Calculated properties

r2SCAN+rVV10 run on Si2H7NS (Cc), +1.5% biaxial (001) strain at constant perpendicular cell length finished: energy relative to the unstrained cell = 0.636 meV/atom, mean in-plane stress, positive in tension = 0.536 GPa
r²SCAN run on Lu6O3N2 (C2/m), (100) biaxial strain, ε = -1.5% (remark: doubtful) finished: energy relative to the unstrained cell = 6.503 meV/atom
r2SCAN+rVV10 run on CoCs2SeSF (Cm), under uniaxial strain of +1% in the [11-20] direction finished: energy relative to the unstrained cell = 0.517 meV/atom, uniaxial stress, positive in tension = 0.729 GPa
BEEF-vdW run on LaOsAl4 (Pmma), +2.4% biaxial strain in the (010) plane, other dimensions held (remark: doubtful) finished: energy relative to the unstrained cell = 13.22 meV/atom